Computed values

ZnNb₄Te₈ (zinc niobium telluride) (space group F-43m, No. 216) was studied in r²SCAN+rVV10, where its me* equals 1.80 m_0.

Within r2SCAN, Li₂PbHfF₈ (lithium lead hafnium fluoride) (space group I-4, No. 82) is found to have a me* of 3.40 m_0.

Within r²SCAN+rVV10, K₂PmTbSe₄ (potassium promethium terbium selenide) (space group P2/m, No. 10) is found to have a me* of 0.55 m_0.

NaTl2PSe4 (space group I-42m) was studied in r²SCAN+rVV10, where its me* equals 0.90 m_0.